a-GaZnO (Ga:Zn = 2:1), O atom (bonded to 2 Ga and 1 Zn; 2.92 Å from the defect) at an O vacancy holding one H (charge -1; as H on metal; the missing O was bonded to 3 Ga; nearest metals Ga at 1.5 Å, Ga at 1.7 Å, Ga at 2.1 Å, Zn at 3.6 Å and Ga at 3.6 Å); LAK on r²SCAN geometries (remark: such values missed their lab check; a learned potential made the glass; metals trap two of the electrons; the sign means little, as η is near 1); ¹⁷O C_Q: 4.61 MHz
bare Al(111), ordered monolayer of the phosphonic acid C12H11O3P (R-PO(OH)2 → RPO3H* + ½ H2, R = biphenyl-4-yl), 4.84 molecules per nm², 2 per cell; BEEF-vdW on rev-vdW-DF2 geometries (remark: not checked against measurements; a thicker slab binds a little more weakly); average reaction energy per adsorbate (uncoated surface and gas as reference, negative = favourable): -2.34 eV
ZnO, Li on the Zn site next to Na on the Zn site, charge -1, spin 1/2, about C1 symmetry, nucleus: Li with 4 O at 1.92 to 2.04 Å, part of the defect, 2.04 Å from the atom with the most spin; HSE06; contact hyperfine coupling to the lithium-7 nucleus: -3.38 MHz; anisotropic ⁷Li hyperfine constant b (A∥ = a + 2b): 2.73 MHz; quadrupole coupling constant χ(⁷Li): -0.19 MHz; Voronoi spin population of the atom: -0.003 electrons; p-projected spin magnetization within the atom's PAW sphere: -0.001 electrons
amorphous In-Ga-Zn-O (In:Ga:Zn = 1:4:1), O atom (bonded to 3 Ga; 3.80 Å from the defect) at an O vacancy holding two H (charge +2; as one H on metal and a hydroxyl; the missing O was bonded to 1 In, 1 Ga and 1 Zn; nearest metals Ga at 2.0 Å, In at 2.2 Å, Zn at 2.2 Å, Ga at 3.2 Å and Ga at 3.8 Å); r2SCAN (remark: such values missed their lab check; a learned potential made the glass); ¹⁷O C_Q: 5.24 MHz; quadrupole asymmetry parameter η: 0.40
O-O-bond-conserving cleavage of the Si-N bond of Si(NH₂)₂(OH)-NH₂ by anionic HO₂⁻ in water (cluster model of silicon nitride), 3 further explicit waters, etchant at 1 mol/L, associative path; PBE0-D3(BJ)/SMD//B3LYP-D4 (remark: this method missed its lab check; ωB97M-V's Si-N barriers are far below those from measured etch rates); Gibbs free energy barrier at 25 °C (largest rise from the reactants or any preceding minimum): 42.6 kJ mol⁻¹; log10 of the pseudo-first-order Eyring rate constant per bond in s⁻¹ at 25 °C and 1 mol/L etchant: 5.3
ZrSi₂ (space group Cmcm, #63), palladium impurity atoms dissolved, rich limits set by the pure elements or spontaneous vacancies, ignoring other compounds; r2SCAN (remark: not checked against measurements); Zr-rich equilibrium activation enthalpy of interstitial diffusion, with its most stable site as the zero of energy: 3.66 eV; Si-rich equilibrium activation enthalpy of interstitial diffusion, with its most stable site as the zero of energy: 2.87 eV
protolysis CuI + HN(CH₃)₂ → Cu(N(CH₃)₂) + HI (gas phase); collision-limit rate theory on PBE0-D3(BJ)//ωB97X-D3(BJ) (remark: the same calculation in ωB97M-V missed its lab check on rates; no saddle was found, and the real rate may be far lower; the pair may be trapped as a complex); upper bound on log10 k_HPL at 100 °C (k in cm³/molecule/s): -36.6; upper bound on log10 k_HPL at 200 °C (k in cm³/molecule/s): -30.8; upper bound on log10 k_HPL at 300 °C (k in cm³/molecule/s): -27.1; upper bound on log10 k_HPL at 400 °C (k in cm³/molecule/s): -24.4
GaSb (space group F4̄3m, #216), in shear on (001) along [100], other stresses relaxed; RPBE; τ_true(γ = 1.4%): 0.48 GPa; τ_true(γ = 3.5%): 1.22 GPa; τ_true(γ = 7%): 2.37 GPa; τ_true(γ = 10.5%): 3.49 GPa; τ_true(γ = 14%): 4.45 GPa; τ_true(γ = 17.5%): 5.24 GPa
ordinary-density a-SiO₂ constructed with a bond-switching algorithm, reaction Si-O + HBr → Si-Br + H-O of one molecule with one Si-O bond, at one 1.62 Å bond picked for a low transition state, with the attacked Si bonded to 4 O, and the leaving O to 2 Si at an angle of 122° to the bond; r²SCAN on r²SCAN+rVV10 geometries (remark: not checked against measurements; the glass is a bond-switching model); relative energy ΔE of the reactant complex (free gas + empty glass = 0): 0.49 eV
antiparallel-stacked GaTe bilayer (GaSe structure) in AbbA/CbbC stacking, sites lettered from the bottom, anions in capitals; rev-vdW-DF2 (remark: not checked against measurements); wavenumber of the rigid-layer shear mode: 13.5 1/cm; rigid-layer compressional mode frequency: 20.1 1/cm
reaction Ir(C2H4)2(acac)* → Ir(C2H4)(acac)* + C2H4* on Ir(211) precovered with 7.7 CO per nm², 1.82 nm² cell, acac: acetylacetonate; harmonic transition-state theory on RPBE//rev-vdW-DF2 (remark: DFT didn't follow the whole path; may be too fast, as any rise to the separated fragments isn't counted; the reactant is unbound in this method, so this means little); log10 k_fwd (s⁻¹) at 200 °C: -4.2; log10 k_fwd (s⁻¹) at 300 °C: -1.2; log10 k_fwd (s⁻¹) at 400 °C: 1.0
monoclinic HfO2 (space group P21/c), F on O's site next to Nb on Hf's site, charge -1, spin 1/2, on the O site with 3 Hf at a mean 2.08 Å, about C1 symmetry, nucleus: Hf with 6 O at 2.04 to 2.20 Å and 1 F at 2.22 Å, 3.58 Å from the atom with the most spin; DD-PBE0 on HSE06 geometries (remark: this charge is never the stable one); Voronoi spin population of the atom: 0.001 electrons